## monoclinic hafnium oxide in P21/c, Ba–Ca defect pair (Ba_Hf–Ca_Hf)
r²SCAN results
remark: the host may rearrange around Ba_Hf–Ca_Hf(0)
metastable (1−/0) CTL above the VBM: 0.96 eV

## Ga2Se3 (gallium(III) selenide) in I41md, (101)-oriented surface, outermost layer a half layer of Ga, subsurface Se and, on the other side, outermost layer a half layer of Ga, subsurface 3 Se
r2SCAN+rVV10 results
averaged surface energy E_surf: 0.61 J/m²
average isotropic surface stress (positive = tensile): 0.4 N/m

## SnRuTe(100) surface in P21/c, outermost layer Te, subsurface Ru
r²SCAN results
mean tensile surface stress (τ11 + τ22)/2: 1.2 N/m

## La2MgPtO6 in P21/c, Pt vacancy
r2SCAN with HSE06 band edges results
remark: further charges may be stable
(3−/0) CTL above the VBM: 0.67 eV
(3−/0) CTL below the CBM: 3.23 eV
(4−/3−) CTL above the VBM: 1.09 eV
(4−/3−) CTL below the CBM: 2.81 eV

## Ba2MgGe2O7 in P-421m, O vacancy, site 4e at 0.36 0.86 0.73, in the growth that favours it most
r2SCAN with HSE06 band edges results
remark: further charges may be stable
formation energy at the VBM for charge state +1: -1.68 eV
formation energy at the VBM for charge state 0: 0.55 eV

## BaCu6As2(101) surface in P4/mmm, outermost layer a half layer of As, subsurface Cu
r²SCAN results
WF: 4.76 eV

## Sr2PtGa3(10-10) surface in P-6m2, outermost layer 2 Sr, subsurface PtGa and, on the other side, outermost layer 2 Ga, subsurface PtGa
r²SCAN results
averaged surface energy E_surf: 1.05 J/m²
average isotropic surface stress (positive = tensile): 1.2 N/m

## ordered BeTe0.6Se0.4 in I-4m2, Se antisite on the Te site, site 4f at 0 0.5 0.64, in the growth that favours it most
r2SCAN with HSE06 band edges results
formation energy at the VBM for charge state 0: 0.05 eV